DFT results

1. Kurrol's salt (NaPO3) (space group P2_1/c, monoclinic): r²SCAN, from the elastic constants longitudinal sound velocity v_l (polycrystalline average) 5.26 km s⁻¹, v_t (polycrystal) 3.01 km s⁻¹, elastic Debye temperature 421 K